Calculated properties

compound; symmetry; case; functional; remark; cleavage energy E_cl [J/m^2]
rhombohedral Bi3 Se4; R3̄m, No. 166; 2D sheet, number of layers: 1; PBE+D3(BJ); doubtful; 0.4
rhombohedral Bi2 Ge1 Te4; R3̄m, No. 166; 2D sheet, thickness of 2 layers; r²SCAN+rVV10; -; 0.3
monoclinic In1 Sb3 Se3 Te3; Cm, No. 8; 2D sheet, number of layers: 1; MACE-MPA-0+D3(BJ) (machine-learned potential); -; 0.4
monoclinic Bi1 S3 Sb1; P2₁/m, No. 11; 2D sheet, thickness of 3 layers; SevenNet-0+D3(BJ) (machine-learned potential); -; 0.4
monoclinic ordered Mg₀.₅Zn₀.₅I₂; P2/m, No. 10; 2D sheet, thickness of 2 layers; PET-MAD-S 1.6+D3(BJ) (machine-learned potential); -; 0.2
2H-WTe₂; -; 2D sheet, number of layers: 1; rev-vdW-DF2; -; 0.4
monoclinic ordered InSe₀.₅S₀.₅; Cm, No. 8; 2D sheet, thickness of 2 layers; r²SCAN+rVV10; -; 0.2
tetragonal C1 Te2 Ti2; I4/mmm, No. 139; 2D sheet, number of layers: 1; rVV10; -; 0.5
orthorhombic I2 S1 Sb2 Se1; Pmc2₁, No. 26; 2D sheet, thickness of 2 layers; MACE-MPA-0+D3(BJ) (machine-learned potential); -; 0.5
Ga2SeS; R3m; sheet, 1 layer; PBE+D3(BJ); -; 0.3
6R-PbI₂; -; 2D sheet, thickness of 4 layers; PET-MAD-S 1.6+D3(BJ) (machine-learned potential); -; 0.2
3R-WS₂; -; 2D sheet, thickness of 5 layers; r²SCAN+D3(BJ); -; 0.5
1T-PtSe₂; P3̄m1, No. 164; 2D sheet, thickness of 2 layers; DFT (LDA); doubtful: it includes the strain energy of another functional's geometry; 0.4
InGaSe2; P3m1; sheet, 1 layer; PBE+D3; -; 0.3
monoclinic Bi1 Sb1 Se1 Te2; Pm, No. 6; 2D sheet, number of layers: 1; r²SCAN+D3(BJ); -; 0.3
monoclinic Hf1 Se6 Ti1 Zr1; Cm, No. 8; 2D sheet, thickness of 2 layers; PBE+D3(BJ); -; 0.5